Formula & Symmetry & Theory & Result \\
\hline
Nb$_{2}$O$_{8}$PaRb & P$\bar{3}$m1, #164 & r2SCAN & average Bader volume per Rb atom 27.3 Å³; average Bader volume per Pa atom 16.0 Å³; average Bader volume per Nb atom 12.4 Å³; average Bader volume per O atom 20.3 Å³ \\
Br$_{5}$K$_{4}$Tl & I4/m, #87 & r2SCAN+rVV10 & average Bader volume per K atom 21.9 Å³; average Bader volume per Tl atom 33.3 Å³; average Bader volume per Br atom 46.2 Å³ \\
weissbergite (TlSbS2) & P-1 & r2SCAN+rVV10 & average Bader volume per Tl atom 28.3 Å³; average Bader volume per Sb atom 23.5 Å³; average Bader volume per S atom 27.6 Å³ \\
Au$_{3}$Bi$_{2}$Ge$_{2}$ & C2/m, #12 & r2SCAN+rVV10 & average Bader volume per Au atom 23.9 Å³; average Bader volume per Ge atom 18.1 Å³; average Bader volume per Bi atom 31.0 Å³ \\
CaIn$_{2}$Pd$_{5}$ & Immm, #71 & r2SCAN & average Bader volume per Ca atom 12.6 Å³; average Bader volume per Pd atom 20.3 Å³; average Bader volume per In atom 18.9 Å³ \\
B$_{2}$Mn$_{5}$NiO$_{10}$ & Pmc2$_{1}$, #26 & r2SCAN+U & average Bader volume per Ni atom 8.9 Å³; average Bader volume per Mn atom 8.9 Å³; average Bader volume per B atom 1.6 Å³; average Bader volume per O atom 12.6 Å³ \\
Al$_{4}$O$_{9}$Sb$_{2}$ & Pbam, #55 & r2SCAN & average Bader volume per Al atom 3.4 Å³; average Bader volume per Sb atom 18.4 Å³; average Bader volume per O atom 13.9 Å³ \\
BaGeRhSn$_{2}$ & I4mm, #107 & r2SCAN & average Bader volume per Ba atom 25.9 Å³; average Bader volume per Rh atom 23.4 Å³; average Bader volume per Sn atom 25.1 Å³; average Bader volume per Ge atom 24.3 Å³ \\